First-principles data

DFT (PBE) predicts that Co4Ni (space group R-3m) has an anisotropy field μ0H_A (PBE) of 0.6 T, a PBE magnetic hardness parameter of 0.44, a PBE-calculated bound on the magnetic energy product BH of 490 kJ/m³ and a μ_0M (PBE) of 1.61 T.